Formula; Symmetry; Case; Method; Result
LuBiRu2O7; Fd-3m, no. 227; random alloy; r2SCAN; "mixing energy 0.7 meV/atom; interaction parameter 0.016 eV per shared site; net spin moment 0.00 μB/atom; density 8.74 g/cm³; volume above Vegard's law 0.2 %"
AgHg2InS4; I-42m, no. 121; (101) slab, half a plane of Ag termination above S, from the bulk band edges; r2SCAN+rVV10; electron affinity 5.68 eV